First-principles data

amorphous InGaZnO_x (In/Ga/Zn molar ratio 2/3/1), O atom (of those within 4 Å) whose 1s level changes most at an O vacancy (charge +2)
functional: LAK on r²SCAN geometries
remark: such values missed their lab check; a learned potential made the glass; some sites include a lasting rearrangement of the glass
mean absolute ¹⁷O NQCC (C_Q) of 36 oxygen sites: 3.89 MHz
minimum magnitude of the ¹⁷O quadrupolar coupling constant C_Q over 36 sites: 1.36 MHz
maximum magnitude of the ¹⁷O quadrupolar coupling constant C_Q over 36 sites: 6.31 MHz
site-to-site variation in the absolute ¹⁷O quadrupole coupling constant C_Q (1σ, 36 sites): 1.31 MHz
8-site mean of the magnitude of C_Q = eQV_zz/h for O-17 bound to 2 In and 1 Ga: 5.03 MHz
mean magnitude of the nuclear quadrupole coupling constant C_Q of ¹⁷O over the 5 sites bonded to 2 In, 1 Ga and 1 Zn: 2.65 MHz